[LAK on r2SCAN geometries] GaN (space group P6_3mc) doped with 9.2×10²⁰ cm⁻³ of Mg replacing 2.08% of the Ga atoms, periodically doped with neutral impurities, r2SCAN cell parameters from before doping, excluding SOC (remark: the same calculation in HSE06 missed its lab check): calculated energy gap change due to doping, between the band edges of host character = 0.029 eV
[TASK on r2SCAN geometries] monoclinic β-Ga2O3 (C2/m) with 1.67% of the Ga atoms replaced by Mo (6.3×10²⁰ cm⁻³), dopants: neutral and periodic, site neighbors: 6 O, lattice: undoped r2SCAN, SOC: off (remark: not checked against measurements; other states lie between the host-like edges): calculated energy gap change due to doping, between the band edges of host character = 0.063 eV
[DFT-r2SCAN] Si3Ge (P-4m2) with a substitutional Al concentration of 7.5×10²⁰/cm³ (6.25% of Ge lattice sites), ordered alloy supercell, periodic charge-neutral doping, pristine r2SCAN lattice constants, SOC not included (remark: the same calculation in HSE06 missed its lab check): calculated energy gap change due to doping, between the band edges of host character = -0.023 eV
[TASK on r2SCAN geometries] c-Si (Fd-3m) at a substitutional As doping level of 7.7×10²⁰ cm⁻³ (atomic fraction 1.56%), periodically doped with neutral impurities, r2SCAN cell parameters from before doping, excluding SOC (remark: the same calculation in HSE06 missed its lab check): calculated energy gap change due to doping, between the band edges of host character = -0.025 eV
[LAK on r2SCAN geometries] Zr-substituted In2O3 (Ia-3, 6.25% of the In sublattice, dopant concentration 1.9×10²¹ cm⁻³), periodic supercell, dopant charge state q = 0, site next to 6 O, undoped r2SCAN cell parameters, site point group 2, SOC not included (remark: the same calculation in HSE06 missed its lab check; another form is close in energy, and other methods may prefer it): calculated energy gap change due to doping, between the band edges of host character = 0.228 eV
[LAK on r2SCAN geometries] R3m phase of InGaZnO4 with aluminum impurities occupying 6.25% of the indium lattice sites (7.7×10²⁰ per cm³), crystal with separate Ga and Zn layers, neutral dopants in a periodic supercell, undoped r2SCAN lattice parameters, without SOC (remark: the same calculation in HSE06 missed its lab check): calculated energy gap change due to doping, between the band edges of host character = 0.001 eV
[HSE06 on r2SCAN geometries] phosphorus-doped 3C-SiC (F-43m) with [P_C] = 7.6×10²⁰ cm⁻³ (1.56% of that sublattice), periodically doped with neutral impurities, r2SCAN cell parameters from before doping, excluding SOC (remark: this method missed its lab check): calculated energy gap change due to doping, between the band edges of host character = -0.084 eV
[TASK on r2SCAN geometries] monoclinic β polymorph of Ga2O3 (C2/m) with O-site Cl doping (site fraction 5.56%, dopant density 3.2×10²¹/cm³), periodic array of neutral dopants, site beside 3 Ga (1 of them tetrahedral), at the undoped r2SCAN lattice, no spin-orbit coupling (remark: the same calculation in HSE06 missed its lab check): calculated energy gap change due to doping, between the band edges of host character = -0.118 eV